Calculated properties

Within r²SCAN+rVV10, a shorted capacitor of wurtzite Al0.75Sc0.25N (0001) between Cr(111) electrodes (8 cation planes thick, ordered alloy with zigzag chains of the rarer cation, bcc Cr strained to fit the film, abrupt single-domain model, at the interface that the polarization points toward) (remark: not checked against measurements; the electrode is strained by up to 7.1%; an electrode reconstructed) is found to have an area-normalised count of contacts from film scandium to electrode chromium of 16.7 per nm², a min. contact length (film Sc to electrode Cr) of 2.73 Å and a mean contact distance between the film's scandium and the electrode's chromium atoms of 3.22 Å.